Formula & Symmetry & System & Method & Remark & Highest Γ-point phonon frequency [1/cm] \\
\hline
orthorhombic SnHgCd₂S₄ & Pmm2, no. 25 & in the Cd₂HgZnS₄ lattice & r²SCAN & without LO-TO splitting & 333 \\
rhombohedral Cd₅S₄Se & R3m, no. 160 & - & r²SCAN & without LO-TO splitting & 294 \\
tetragonal PbCl₄ & I4̄2m, no. 121 & - & vdW-DF-cx & without LO-TO splitting & 328 \\
trigonal Ga₂Fe₂S₅ & P3̄m1, no. 164 & +1.2% [112̄0] uniaxial strain & rVV10 & not the ground state; without LO-TO splitting & 374 \\
cubic BiTaCs₂O₆ & Fm3̄m, no. 225 & - & MACE-MPA-0 (machine-learned potential) & without LO-TO splitting & 587 \\
Ba2ZnH6 & P-3m1 & - & SevenNet-0 (machine-learned potential) & without LO-TO splitting & 1148 \\
tetragonal In₂AgAsS₂ & I4̄m2, no. 119 & - & GGA-PBEsol & without LO-TO splitting & 290 \\
tetragonal Ca₃BaO₄ & P4/mmm, no. 123 & - & GGA-PBEsol & without LO-TO splitting & 498 \\